PET-OMat-S (machine-learned potential) predicts that Mo3RuPd2Si3 (P3m1, No. 156) has an elastic constant C44 of 26.69 GPa.

GGA-PBEsol predicts that Ti4NiP (P4/mcc, No. 124) (+1.5% biaxial (100) strain at constant perpendicular cell length) has a density of states within about 0.4 eV of the Fermi level of 1.069 states/eV per atom and an energy relative to the unstrained cell of 6.531 meV/atom.

GGA-PBE predicts that β-Y2Si2O7 (C2/m) (-0.8% uniaxial strain along [001]) has a calculated smallest direct gap of 4.834 eV.

GGA-PBE predicts that GaAl2N3 (P3m1) has an elastic Debye temperature of 777.5 K.